First-principles data

At the MACE-MPA-0 (machine-learned potential) level, Cd2AlNbS6 [R3, no. 146] (+1.5% biaxial strain in the (11-20) plane, other dimensions held) shows a strain-induced change in total energy of 3.592 meV per atom and an average in-plane stress (tensile positive) of 1.697 GPa.

At the PET-OMat-S+D3(BJ) (machine-learned potential) level, InGaSeTe [R3m] (+2.4% biaxial strain in the (0001) plane) shows a strain-induced change in total energy of 8.393 meV per atom and an average in-plane stress (tensile positive) of 1.810 GPa.

According to PET-OMat-S (machine-learned potential), spinel copper cobaltite (+1.6% biaxial strain in the (001) plane) has a strain-induced change in total energy of 2.501 meV per atom and an average in-plane stress (tensile positive) of 2.479 GPa.

According to DFT-r2SCAN, ordered RuGe0.75Si0.25 [R3, no. 146] (-2% biaxial strain in the (0001) plane) has a strain-induced change in total energy of 15.42 meV per atom and an average in-plane stress (tensile positive) of -8.881 GPa.

At the GFN1-xTB (tight binding) level, W3MoSe8 [Pmm2] (+2% biaxial strain in the (010) plane, other dimensions held) shows a strain-induced change in total energy of 8.966 meV per atom and an average in-plane stress (tensile positive) of 3.591 GPa.

At the rigid-ion Morse (force field) level, ordered BaZr0.5Ti0.5O3 [Fm-3m, no. 225] (+2% biaxial strain in the (001) plane, other dimensions held) shows a strain-induced change in total energy of 12.18 meV per atom and an average in-plane stress (tensile positive) of 6.706 GPa.

At the SevenNet-l3i5 (machine-learned potential) level, hcp copper (+2.25% biaxial strain in the (10-10) plane) shows a strain-induced change in total energy of 6.846 meV per atom and an average in-plane stress (tensile positive) of 4.029 GPa.

At the PET-OMat-S+D3(BJ) (machine-learned potential) level, an atomically thin sheet of Hf2TiSnS8 (+1.5% uniaxial strain in its plane, at right angles to a shortest lattice vector) shows a strain-induced change in total energy of 1.784 meV per atom and a 2D uniaxial stress σ (positive in tension) of 1.010 N/m.

According to DFT-PBE, a sheet of Sb2Se2Te (+3% biaxial strain in its plane) (remark: doubtful) has a strain-induced change in total energy of 13.01 meV per atom.

At the PET-OMAD-S+D3(BJ) (machine-learned potential) level, Ta3NbO10 [Amm2] (-1.2% biaxial strain in the (001) plane) shows a strain-induced change in total energy of 2.456 meV per atom and an average in-plane stress (tensile positive) of -1.996 GPa.

According to PET-OMat-S+D3(BJ) (machine-learned potential), BiSb3Se2Te4 [R3m, no. 160] (-4.5% biaxial strain in the (0001) plane) has a strain-induced change in total energy of 23.84 meV per atom and an average in-plane stress (tensile positive) of -2.901 GPa.

At the SevenNet-l3i5 (machine-learned potential) level, PtCd2Zn [P4/mmm, no. 123] (-1% uniaxial strain along [001]) shows a strain-induced change in total energy of 0.471 meV per atom and a σ (uniaxial, tension positive) of -0.854 GPa.

According to LAK, strontium hydride fluoride [F-43m, no. 216] (-0.75% biaxial strain in the (001) plane) has a strain-induced change in total energy of 0.845 meV per atom and an average in-plane stress (tensile positive) of -0.863 GPa.

According to SevenNet-l3i5+D3(BJ) (machine-learned potential), Cd2SSe [R3m] (-3% biaxial strain in the (0001) plane) has a strain-induced change in total energy of 12.00 meV per atom and an average in-plane stress (tensile positive) of -2.400 GPa.

At the PET-OMAD-S (machine-learned potential) level, ordered Hf0.5Zr0.25Ti0.25Si [Pm, no. 6] (-1.6% biaxial strain in the (010) plane) shows a strain-induced change in total energy of 7.243 meV per atom and an average in-plane stress (tensile positive) of -4.471 GPa.

At the PET-MAD-S 1.6 (machine-learned potential) level, AuCu3-type ScIn3 [Pm-3m] (+2% biaxial strain in the (001) plane, other dimensions held) shows a strain-induced change in total energy of 6.732 meV per atom and an average in-plane stress (tensile positive) of 2.261 GPa.